Q: What does DFT (PBE) give for Sr substituting for Y (site 3 of 5) in LaY5O9 (Cm) (10% Sr)?
A: The total spin moment per cell is 1 Bohr magnetons and the largest single-site spin moment (m_max) is 0.161 Bohr magnetons.

Q: What does DFT (PBEsol) give for B2Sc6SnTl (Fm-3m, cubic) (remark: doubtful: differences from other cells or methods may come from unequal k-meshes, smearings or other settings)?
A: The highest Gamma-point phonon wavenumber of the calculated cell is 550.9 1/cm.

Task: estimate the GFN1-xTB (tight binding) result for Al3InAs4 (P-43m).
Answer: mixing enthalpy with respect to F-43m InAs and F-43m AlAs -196.3 meV/atom

Task: estimate the PET-OMAD-S+D3(BJ) (machine-learned potential) result for As_Se in SSeW (P-3m1, trigonal) (1-in-8 replacement).
Answer: energy of substitution 1.0 eV